Formula; System; Theory; Remark; Length of the Rh–H bond [Å]; Shortest Rh-Rh bond distance [Å]; Maximum bond distance r_max(Rh–Rh) [Å]; Surface–adsorbate Rh–S bond length [Å]
clean Rh(111) surface; "surface Rh atom (bonded to H and 9 Rh, and to S of the adsorbate; 0.1 Å above the adsorbate-free surface's top heavy atom) beside reacted EtSH (split into C2H5S (on Rh) and H (on Rh)), adsorbed at an areal density of 1.01/nm²"; r²SCAN+rVV10; other products may be lower; 1.81; 2.70; 2.77; 2.22